Computed values

When trigonal RaMgPH (P3m1) (+1% biaxial strain in the (0001) plane) is calculated with HSE, the computed direct gap Eg,dir is 3.030 eV, the strain energy is 1.657 meV per atom and the mean in-plane stress σ∥ (positive = tensile) is 1.099 GPa. When trigonal MgLaPt2P2 (P-3m1) is calculated with LDA, the formation enthalpy is -1.1 eV atom⁻¹. When BaMgO2 (P4/nmm) is calculated with r²SCAN (remark: doubtful), the harmonic mean of the directional hole effective masses is 1.546 m_0. We ran r²SCAN on La2Y2O4TeSe (Amm2) (+2% biaxial strain in the (001) plane, other dimensions held) and found that its lowest zone-center optical phonon frequency (negative if imaginary) is 40.98 1/cm, its ⟨ε∞⟩ is 5.891 and its orientationally averaged refractive index in the long-wavelength limit is 2.427. We ran GGA-PBEsol on trigonal SrMoF6 (P312) (+1.6% biaxial strain in the (11-20) plane, other dimensions held) and found that its maximum spin magnetic moment on a single atom is 1.237 μ_B, its strain energy is 2.098 meV per atom and its mean in-plane stress σ∥ (positive = tensile) is 1.218 GPa. We ran HSE on tetragonal Ti2Ag (I4/mmm) (-1.5% uniaxial strain along [001]) and found that its lowest zone-center optical phonon frequency (negative if imaginary) is 132.9 1/cm. When CdGa2GeAs4 (I-42m) (on the lattice of CdGa2SnAs4) is calculated with r²SCAN, the lowest zone-center optical phonon frequency (negative if imaginary) is 66.05 1/cm. We ran GGA-PBEsol on cubic InSnP (F-43m) (remark: doubtful) and found that its lowest zone-center optical phonon frequency (negative if imaginary) is -30.90 1/cm. When tetragonal ZrTa2W (P4/mmm) is calculated with GGA-PBEsol, the incompressibility is 175 GPa. We ran PET-OMat-S (machine-learned potential) on triclinic InB3AsPSb2 (P1) and found that its formation enthalpy is 0.3 eV atom⁻¹. We ran r²SCAN on MgCd3Te4 (C2/m) (remark: doubtful: the cells may differ in a second way, such as a distortion that only some of them made, so their differences needn't come from the stated change; without LO-TO splitting) and found that its ω_max(Γ) is 216 1/cm. When beta1-Cu3Al (Fm-3m) (-0.75% uniaxial strain along [111]) is calculated with GGA-PBEsol (remark: without LO-TO splitting), the ω_max(Γ) is 308 1/cm. We ran HSE on monoclinic Ag2SnPbBr6 (Cm) (+2% biaxial strain in the (001) plane) and found that its computed band-gap energy is 3.6 eV. We ran HSE on tetragonal ordered Sn0.5Si0.5P (I-42d) and found that its formation enthalpy is 0.1 eV atom⁻¹. When orthorhombic HfGe2 (Cmcm) (+2% uniaxial strain along [001]) is calculated with rev-vdW-DF2 (remark: without LO-TO splitting), the ω_max(Γ) is 207 1/cm. When CdHg3Zn4Se8 (P3m1) is calculated with PET-OMat-S+D3(BJ) (machine-learned potential), the incompressibility is 54 GPa.